Computed values

formula & symmetry & system & measured & method & calculated least direct gap [eV] \\
\hline
rock-salt PbSe & - & - & smallest direct gap 0.29 eV (rocksalt, 300 K) & r2SCAN0 & 1.52 \\
alunite (KAl3S2O14H6) & - & - & - & vdW-DF2 & 5.68 \\
SrZrO3 & Pnma & on the r2SCAN structure & - & an optimally tuned hybrid with spin-orbit coupling & 6.07 \\
monoclinic Bi3O4Cl & C2/c, no. 15 & with r2SCAN cell and atomic positions & - & QSGW with the vertex & 4.75 \\